DFT results

r2SCAN run on AgNi₂Mg₃ (space group P4/mmm, #123) finished: V_zz at the Ni nucleus = -1.03 ×10²¹ V/m², EFG asymmetry parameter η at the Ni site = 0.00, magnitude of the Ni quadrupole coupling constant = 4.02 MHz, highest zero-field quadrupole resonance frequency of the Ni nuclei = 2.01 MHz, V_zz at the Ag nucleus = 1.48 ×10²¹ V/m², EFG asymmetry parameter η at the Ag site = 0.00
r²SCAN+rVV10 run on OsAg₂NaBr₈ (space group P2/m, #10) finished: Ag 4d contribution to N(E_F) in states per eV per Ag atom = 0.34, Os 5d contribution to N(E_F) in states per eV per Os atom = 0.79, Br 4p contribution to N(E_F) in states per eV per Br atom = 0.25
r2SCAN run on ReNbNa₂O₆ (space group P2₁/c, #14) finished: ⟨V_Bader⟩(Na) = 8.1 Å³, ⟨V_Bader⟩(Nb) = 9.2 Å³, ⟨V_Bader⟩(Re) = 9.8 Å³, ⟨V_Bader⟩(O) = 13.3 Å³
r²SCAN shifted to the HSE06 gap run on NaBrF₄ (space group I4/mcm, #140) finished: n_o(589 nm) = 1.62, c-axis refractive index at 589 nm = 1.85